## solid In(C5H7O2)3, molecular solid in P21/c, primitive cell of 4 formula units, assumed to pack like the corresponding chromium compound
r²SCAN-D4//rev-vdW-DF2 results
remark: the same calculation in rev-vdW-DF2 missed its lab check on differences between like compounds; melting and decomposition are ignored; this method overstates metal-organics' vapor pressures, on average over tenfold; a very soft mode may overstate the entropy and pressure
log₁₀(P_sat/Pa) at 25 °C: -1.7
log₁₀(P_sat/Pa) at 75 °C: 1.5
log₁₀(P_sat/Pa) at 125 °C: 3.9
log₁₀(P_sat/Pa) at 175 °C: 5.7

## co-substituted antipolar Pbca-ZrO₂ with La at a cation fraction of 6.25% and H at an anion fraction of 3.12%, stress-free, Zr₃₀La₂O₆₂H₂ SQS supercell, one configuration
r²SCAN+rVV10 results
remark: not checked against measurements
shortest pseudocubic lattice parameter: 5.064 Å
middle pseudocubic lattice parameter: 5.121 Å
largest of the three pseudocubic cell lengths: 5.282 Å

## S replacing Al at the θ-CuAl₂(001)/WC-type TaN(0001) coincidence interface (Al-terminated CuAl₂, N-terminated TaN), substituting on the most open Al site, one solute atom per 1.08 nm², matched at 3:15 surface cells, rotated by 15°, TaN strained by 0.1% and -3.7%
r²SCAN results
remark: not checked against measurements; an idealized interface, with no sites tried inside the TaN
segregation energy from substitutional solution in the CuAl₂ bulk (negative when the solute is bound): -0.49 eV

## amorphous SiO₂ surface at a coverage of 4.1 F atoms per nm², surface F atom (bonded to Si, and to Hf of the adsorbate; 0.1 Å above the adsorbate-free surface's top heavy atom) beside intact adsorbed Hf(MeCp)2Me(OMe), adsorbate coverage of 0.69 per nm²
PBEsol ΔSCF on r²SCAN+rVV10 geometries results
remark: its lab check passed, but had no case like this; one small patch, and a learned potential made the glass; the surface is metastable, as it has a lower form; partly dissociated, with a bond stretched by over 18%
F 1s core-level binding energy (CLBE, from the surface's pre-adsorption vacuum level, aligned to one measured peak): 691.51 eV

## amorphous InGaZnO4 of low density (5.24 g/cm³), Zn atom (neighbours O at 1.86 and 2.00 Å; H at 1.64 Å; nearest metal Ga at 2.74 Å; 1.59 Å from the defect) at an O vacancy holding one H (charge 0; as H on metal; the missing O was bonded to 2 Ga and 1 Zn; nearest metals Zn at 1.6 Å, Ga at 1.9 Å, Ga at 2.7 Å, Zn at 2.8 Å and Zn at 3.6 Å)
LAK on r²SCAN geometries results
remark: not checked against measurements; a learned potential made the glass; the isotropic part lacks core polarization; this form is never the stable one in HSE06
zinc-67 isotropic hyperfine constant: -4.8 MHz
⁶⁷Zn hyperfine coupling A_xx (smallest-magnitude principal value): -12.6 MHz
zinc-67 principal hyperfine parameter A of intermediate magnitude: 13.7 MHz
⁶⁷Zn hyperfine tensor eigenvalue of greatest magnitude: -15.6 MHz

## amorphous HfO₂ with 6.7 OH groups/nm², N atom (bonded to 2 C and Al) of intact adsorbed Al(NMe2)3, adsorbate coverage of 0.84 per nm²
HSE06 ΔSCF on r²SCAN+rVV10 geometries results
remark: its lab check passed, but had no case like this; one small patch, and a learned potential made the glass; at best metastable, as a reacted form is lower
N 1s core-level binding energy (CLBE, from the surface's pre-adsorption vacuum level, aligned to one measured peak): 402.48 eV

## diamond cubic Si in Fd-3m, complex of a Mn interstitial and substitutional B, charge 0, Cs but nearly C3v symmetry, local vibrational mode: the highest of 3
r²SCAN results
kinetic energy distribution (KED) fraction for the B atom in the defect: 0.87
mode KE fraction on one Si (2.08 Å from defect B): 0.10
angle between ⟨111⟩ and the displacement of the defect B atom: 3 deg

## amorphous ternary oxide containing indium and gallium in a mole ratio of 1 to 2, Ga atom (bonded to 4 O at 1.80 to 1.94 Å) (the lower in coupling of 2 such), sample 3, generated by quenching, no defect introduced
LAK on r²SCAN geometries results
remark: such values missed their lab check; a learned potential made the glass
⁷¹Ga quadrupolar coupling constant C_Q: 22.2 MHz